Simulation summary

rev-vdW-DF2 predicts that the reaction CH3OH* → CH3* + OH* on Ru(0001) precovered with 11.8 F per nm² (1.02 nm² cell) has a d(C–O) at the transition state for the bond being cleaved of 2.16 Å, a TS imaginary mode frequency with a frozen slab (absolute value) of 286 cm-1, a net adsorbate charge at the transition state from Bader analysis of 0.08 e and a change in forward activation energy on including zero-point energy of -0.11 eV.